the aqueous cleavage of the Si-O bond of Si(OH)F2-OH by HF, 3 further explicit waters, etchant at 1 mol/L, associative path by ωB97M-V/SMD//B3LYP-D4 (remark: this method missed its lab check; the vibrations don't confirm a saddle) => Gibbs energy ΔG of the Si–O bond-breaking transition state TS3 at 25 °C referenced to infinitely separated reactants 22.3 kJ/mol
aqueous cleavage of the Si-H bond of SiH-H on an edge of a ten-atom cage cut from silicon and capped with H, as on a (100) face (a cluster model of silicon) by OH⁻, plus 3 explicit H2O, etchant conc. 1 M, proceeding associatively by LC-ωPBE-D3(BJ)/SMD//B3LYP-D4 (remark: this method missed its lab check; in ωB97M-V/SMD it lies below a neighboring minimum, so is no barrier from that side) => ΔG(separated reactants → H-transfer TS3) at 25 °C 55.3 kJ/mol
Si(OH)F2-NHSiH3 + HF reaction in water (Si–N bond breaking, silicon nitride cluster model), plus 3 explicit H2O, etchant conc. 1 M, proceeding associatively by DLPNO-CCSD(T)/CBS//B3LYP-D4 plus ωB97M-V/SMD solvation (remark: this method missed its lab check; no saddle was found, so a constrained structure stands in for it) => Gibbs energy ΔG of the Si–N bond-breaking transition state TS3 at 25 °C referenced to infinitely separated reactants -5.7 kJ/mol
the aqueous cleavage of the Si-N bond of Si(NH2)3-NH2 (a cluster model of silicon nitride) by H3PO4 with H3O⁺, 3 further explicit waters, etchant at 1 mol/L, its parts already together, associative path by LC-ωPBE-D3(BJ)/SMD//B3LYP-D4 (remark: this method missed its lab check) => ΔG‡ for Si-O bond formation via TS3 measured from the separated reactants at 25 °C -100.5 kJ/mol, relative Gibbs energy of intermediate 4 (adduct, 25 °C, separated reactants taken as zero) -156.0 kJ/mol, ΔG(INT5, adduct) at 25 °C relative to separated reactants -151.4 kJ/mol, free energy of the sixth intermediate, an adduct, with respect to the isolated reactants at 25 °C -208.9 kJ/mol, ΔG(TS5, Si-N breaking) at 25 °C relative to separated reactants -138.9 kJ/mol, Gibbs free energy change from the separated reactants to the product complex at 25 °C -204.2 kJ/mol
Si–O bond cleavage in SiF3-OSi(OH)3 (SiO2 cluster model) by HF2⁻ and NH4⁺ in aqueous solution, 3 more waters included explicitly, 1 mol dm⁻³ etchant with its components already associated, proceeds associatively by ωB97M-V/SMD//B3LYP-D4 (remark: this method missed its lab check; in ωB97M-V/SMD it lies below a neighboring minimum, so is no barrier from that side) => ΔG(separated reactants → H-transfer TS3) at 25 °C -34.5 kJ/mol
cleavage of the Ti–O bond by H3PO4 in water for the Ti(OH)2F-OTi(OH)3 cluster model of TiO2, explicit solvation by 3 further H2O, 1 mol dm⁻³ etchant, mechanism in which the metal first coordinates the new ligand by PBE0-D3(BJ)/SMD//B3LYP-D4 (remark: this method missed its lab check; no saddle was found, so a constrained structure stands in for it; includes the metal's uptake of water; the metal may hold too few waters; forms with a further bridge, which can be much lower, were left out) => Gibbs energy ΔG of the Ti–O bond-breaking transition state TS3 at 25 °C referenced to infinitely separated reactants 2.7 kJ/mol
the aqueous cleavage of the Y-O bond of Y(OH)2(H2O)-OY(OH)2(H2O) (a cluster model of Y2O3) by HF with H3O⁺, 3 further explicit waters, etchant at 1 mol/L, its parts already together, a path on which the metal first binds the new group by r2SCAN-D4/SMD//B3LYP-D4 (remark: this method missed its lab check; in ωB97M-V/SMD it lies below a neighboring minimum, so is no barrier from that side; includes the metal's uptake of water; the metal may hold too few waters; forms with a further bridge, which can be much lower, were left out) => Gibbs energy ΔG of the Y–O bond-breaking transition state TS3 at 25 °C referenced to infinitely separated reactants -150.3 kJ/mol
the aqueous cleavage of the Si-N bond of Si(NH2)(OH)2-NHSiH3 (a cluster model of silicon nitride) by HF with H3O⁺, 3 further explicit waters, etchant at 1 mol/L, its parts already together, associative path by r2SCAN-D4/SMD//B3LYP-D4 (remark: this method missed its lab check; no saddle was found, so a constrained structure stands in for it) => Gibbs energy ΔG of the Si–N bond-breaking transition state TS3 at 25 °C referenced to infinitely separated reactants -55.3 kJ/mol
reaction Si(OH)F2-OSiH3 + HF + CH3COOH (aq, Si-O cleavage, SiO2 cluster model), 3 more waters included explicitly, 1 mol dm⁻³ etchant with its components already associated, proceeds associatively by ωB97M-V/SMD//B3LYP-D4 (remark: this method missed its lab check; no saddle was found, so a constrained structure stands in for it; in ωB97M-V/SMD it lies below a neighboring minimum, so is no barrier from that side) => Gibbs energy ΔG of the Si–O bond-breaking transition state TS3 at 25 °C referenced to infinitely separated reactants 21.3 kJ/mol
oxidation of the Ge–Si bond in the SiGe cluster model GeH(OH)2-SiH3 by H2O2 in aqueous solution, microsolvated by 3 additional H2O, c(etchant) = 1 mol/L, oxidation in multiple steps by r2SCAN-D4/SMD//B3LYP-D4 (remark: this method missed its lab check; no saddle was found, so a constrained structure stands in for it) => ΔG‡ for Si-O bond formation via TS3 measured from the separated reactants at 25 °C 46.6 kJ/mol
the aqueous cleavage of the B-N bond of B(OH)2-NHB(NH2)2 (a cluster model of boron nitride) by acid hydrolysis with H3O⁺, 3 further explicit waters, etchant at 1 mol/L, associative path by PBE0-D3(BJ)/SMD//B3LYP-D4 (remark: this method missed its lab check; in ωB97M-V/SMD it lies below a neighboring minimum, so is no barrier from that side) => Gibbs energy ΔG of the B–N bond-breaking transition state TS3 at 25 °C referenced to infinitely separated reactants 11.1 kJ/mol
cleavage of the Ga–As bond by HF in water for the GaCl2(H2O)-AsH2 cluster model of GaAs, explicit solvation by 3 further H2O, 1 mol dm⁻³ etchant, mechanism in which the metal first coordinates the new ligand by r2SCAN-D4/SMD//B3LYP-D4 (remark: this method missed its lab check; in ωB97M-V/SMD it lies below a neighboring minimum, so is no barrier from that side; includes the metal's uptake of water; the metal may hold too few waters) => Gibbs energy ΔG of the Ga–As bond-breaking transition state TS3 at 25 °C referenced to infinitely separated reactants 5.6 kJ/mol
breaking of the Si-N bond by OH⁻(aq) in SiN_x modeled as the cluster SiF3-NHSiH3, plus 3 explicit H2O, etchant conc. 1 M, proceeding associatively by ωB97M-V/SMD//B3LYP-D4 (remark: this method missed its lab check; in ωB97M-V/SMD it lies below a neighboring minimum, so is no barrier from that side) => ΔG(separated reactants → H-transfer TS3) at 25 °C -23.4 kJ/mol
HF2⁻-induced splitting of Ge(OH)2F-OGe(OH)3 (GeO2 model cluster) at its Ge–O bond under aqueous conditions, plus 3 explicit H2O, etchant conc. 1 M, proceeding associatively by r2SCAN-D4/SMD//B3LYP-D4 (remark: this method missed its lab check; in ωB97M-V/SMD it lies below a neighboring minimum, so is no barrier from that side) => ΔG(separated reactants → H-transfer TS3) at 25 °C -37.1 kJ/mol
HF2⁻-induced splitting of Si(OSiH3)2(OH)-OH (SiO2 model cluster) at its Si–O bond under aqueous conditions, plus 3 explicit H2O, etchant conc. 1 M, proceeding associatively by PBE0-D3(BJ)/SMD//B3LYP-D4 (remark: this method missed its lab check; in ωB97M-V/SMD it lies below a neighboring minimum, so is no barrier from that side) => Gibbs energy ΔG of the Si–O bond-breaking transition state TS3 at 25 °C referenced to infinitely separated reactants 35.6 kJ/mol
aqueous F⁻ etch step on SiN_x (cage cluster Si4(NH)6, Si-N bond broken at corner Si(NH2)-NH, other corners H-passivated), plus 3 explicit H2O, etchant conc. 1 M, proceeding associatively by PBE0-D3(BJ)/SMD//B3LYP-D4 (remark: this method missed its lab check; in ωB97M-V/SMD it lies below a neighboring minimum, so is no barrier from that side) => Gibbs energy ΔG of the Si–N bond-breaking transition state TS3 at 25 °C referenced to infinitely separated reactants 41.4 kJ/mol
Al–O bond cleavage in the aluminum silicate cluster model [Al(OH)3–OSi(OH)3]⁻ by aqueous HF, explicit solvation by 3 further H2O, 1 mol dm⁻³ etchant, mechanism in which the metal first coordinates the new ligand by ωB97M-V/SMD//B3LYP-D4 (remark: this method missed its lab check; in ωB97M-V/SMD it lies below a neighboring minimum, so is no barrier from that side; includes the metal's uptake of water; the metal may hold too few waters; forms with a further bridge, which can be much lower, were left out) => Gibbs energy ΔG of the Al–O bond-breaking transition state TS3 at 25 °C referenced to infinitely separated reactants 0.7 kJ/mol
aqueous-phase reaction of HF with SiH2(NH2)–NHSiH3 (hydrogen-rich nitride or polysilazane cluster model) that breaks the Si–N bond, plus 3 explicit H2O, etchant conc. 1 M, proceeding associatively by LC-ωPBE-D3(BJ)/SMD//B3LYP-D4 (remark: this method missed its lab check; in ωB97M-V/SMD it lies below a neighboring minimum, so is no barrier from that side) => Gibbs energy ΔG of the Si–N bond-breaking transition state TS3 at 25 °C referenced to infinitely separated reactants -45.9 kJ/mol
H2PO4⁻-induced splitting of SiF3-OSi(OH)3 (SiO2 model cluster) at its Si–O bond under aqueous conditions, plus 3 explicit H2O, etchant conc. 1 M, proceeding associatively by r2SCAN-D4/SMD//B3LYP-D4 (remark: this method missed its lab check; in ωB97M-V/SMD it lies below a neighboring minimum, so is no barrier from that side) => ΔG(separated reactants → H-transfer TS3) at 25 °C -22.0 kJ/mol
the aqueous cleavage of the Si-C bond of SiF3-CH3 (a cluster model of a low-k organosilicate) by acid hydrolysis with H3O⁺, 3 further explicit waters, etchant at 1 mol/L, associative path by ωB97M-V/C-PCM//B3LYP-D4 (remark: this method missed its lab check; in ωB97M-V/SMD it lies below a neighboring minimum, so is no barrier from that side; probably too high, as the hydronium must stay beside the bond) => Gibbs energy ΔG of the Si–O bond-breaking transition state TS3 at 25 °C referenced to infinitely separated reactants 113.3 kJ/mol
Si–Si bond rupture in aqueous medium with F⁻ as the etching species (silicon represented by the cluster SiH(SiH3)(OH)–SiH3), plus 3 explicit H2O, etchant conc. 1 M, proceeding associatively by r2SCAN-D4/SMD//B3LYP-D4 (remark: this method missed its lab check; in ωB97M-V/SMD it lies below a neighboring minimum, so is no barrier from that side) => ΔG(separated reactants → H-transfer TS3) at 25 °C 39.7 kJ/mol
Si-Si cleavage by HF2⁻(aq) in silicon modeled as the SiH3-SiH3 cluster, plus 3 explicit H2O, etchant conc. 1 M, proceeding associatively by LC-ωPBE-D3(BJ)/SMD//B3LYP-D4 (remark: this method missed its lab check; in ωB97M-V/SMD it lies below a neighboring minimum, so is no barrier from that side) => G_rel of TS3 (Si–F formation + H transfer, 25 °C, zero at isolated reactants) 110.4 kJ/mol, ΔG(isolated reactants → TS4 with 2 H transfers) at 25 °C 100.8 kJ/mol
Ga–O bond cleavage in the gallium silicate cluster model [Ga(OH)3–OSi(OH)3]⁻ by aqueous HF, explicit solvation by 3 further H2O, 1 mol dm⁻³ etchant, mechanism in which the metal first coordinates the new ligand by ωB97M-V/C-PCM//B3LYP-D4 (remark: this method missed its lab check; in ωB97M-V/SMD it lies below a neighboring minimum, so is no barrier from that side; includes the metal's uptake of water; the metal may hold too few waters; forms with a further bridge, which can be much lower, were left out) => Gibbs energy ΔG of the Ga–O bond-breaking transition state TS3 at 25 °C referenced to infinitely separated reactants -10.3 kJ/mol
aqueous-phase H3O⁺-promoted hydrolysis of the P–O linkage in PH(O)(OCH2CH3)-OCH2CH3, plus 3 explicit H2O, etchant conc. 1 M, proceeding associatively by r2SCAN-D4/SMD//B3LYP-D4 (remark: this method missed its lab check; in ωB97M-V/SMD it lies below a neighboring minimum, so is no barrier from that side; probably too high, as the hydronium must stay beside the bond) => Gibbs energy of the third activated complex (breaking of the P-O bond and transfer of H) minus that of the separated reactants at 25 °C 87.4 kJ/mol
aqueous cleavage of the Sn-O bond of Sn(OH)3-OSn(OH)2CH3 (a cluster model of a tin-oxo resist) by H2O2 (keeping its O-O bond), explicit solvation by 3 further H2O, 1 mol dm⁻³ etchant, mechanism in which the metal first coordinates the new ligand by ωB97M-V/C-PCM//B3LYP-D4 (remark: this method missed its lab check; in ωB97M-V/SMD it lies below a neighboring minimum, so is no barrier from that side; includes the metal's uptake of water; the metal may hold too few waters; forms with a further bridge, which can be much lower, were left out) => Gibbs energy ΔG of the Sn–O bond-breaking transition state TS3 at 25 °C referenced to infinitely separated reactants -0.1 kJ/mol
H2F3⁻-induced splitting of SiF3-OSiH3 (SiO2 model cluster) at its Si–O bond under aqueous conditions, plus 3 explicit H2O, etchant conc. 1 M, proceeding associatively by LC-ωPBE-D3(BJ)/SMD//B3LYP-D4 (remark: this method missed its lab check; in ωB97M-V/SMD it lies below a neighboring minimum, so is no barrier from that side) => ΔG(separated reactants → H-transfer TS3) at 25 °C -31.1 kJ/mol
HF2⁻-induced splitting of Ga(OH)2(H2O)-PH2 (GaP model cluster) at its Ga–P bond under aqueous conditions, explicit solvation by 3 further H2O, 1 mol dm⁻³ etchant, mechanism in which the metal first coordinates the new ligand by r2SCAN-D4/SMD//B3LYP-D4 (remark: this method missed its lab check; in ωB97M-V/SMD it lies below a neighboring minimum, so is no barrier from that side; includes the metal's uptake of water; the metal may hold too few waters) => Gibbs energy ΔG of the Ga–P bond-breaking transition state TS3 at 25 °C referenced to infinitely separated reactants -17.3 kJ/mol
aqueous cleavage of the Sn-O bond of Sn(CH3)(OH)2-OSn(OH)2CH3 (a cluster model of a tin-oxo resist) by two HF, 1 M pre-complexed etchant, +3 explicit H2O, new metal-ligand bond forms first by PBE0-D3(BJ)/SMD//B3LYP-D4 (remark: this method missed its lab check; no saddle was found, so a constrained structure stands in for it; includes the metal's uptake of water; the metal may hold too few waters; forms with a further bridge, which can be much lower, were left out) => ΔG‡ for Sn-F bond formation via TS3 measured from the separated reactants at 25 °C -16.7 kJ/mol
breaking of the Si-N bond by NH2O⁻(aq) in SiN_x modeled as the cluster Si(NH2)3-NHSiH3, plus 3 explicit H2O, etchant conc. 1 M, proceeding associatively by r2SCAN-D4/SMD//B3LYP-D4 (remark: this method missed its lab check; in ωB97M-V/SMD it lies below a neighboring minimum, so is no barrier from that side) => Gibbs energy ΔG of the Si–N bond-breaking transition state TS3 at 25 °C referenced to infinitely separated reactants 52.0 kJ/mol
aqueous cleavage of the Si-H bond of Si-H on the dimer of a nine-atom cage cut from Si(100) and capped with H (a cluster model of silicon) by OH⁻, plus 3 explicit H2O, etchant conc. 1 M, proceeding associatively by ωB97M-V/C-PCM//B3LYP-D4 (remark: this method missed its lab check; in ωB97M-V/SMD it lies below a neighboring minimum, so is no barrier from that side) => ΔG(separated reactants → H-transfer TS3) at 25 °C 60.5 kJ/mol
OH⁻-induced splitting of GeHF2-SiH3 (SiGe model cluster) at its Ge–Si bond under aqueous conditions, plus 3 explicit H2O, etchant conc. 1 M, proceeding associatively by r2SCAN-D4/SMD//B3LYP-D4 (remark: this method missed its lab check; in ωB97M-V/SMD it lies below a neighboring minimum, so is no barrier from that side) => ΔG(separated reactants → H-transfer TS3) at 25 °C 66.2 kJ/mol
cleavage of the Si–O bond by H3PO4 in water for the SiF3-OSi(OH)3 cluster model of SiO2, plus 3 explicit H2O, etchant conc. 1 M, proceeding associatively by PBE0-D3(BJ)/SMD//B3LYP-D4 (remark: this method missed its lab check; in ωB97M-V/SMD it lies below a neighboring minimum, so is no barrier from that side) => ΔG(separated reactants → H-transfer TS3) at 25 °C 20.1 kJ/mol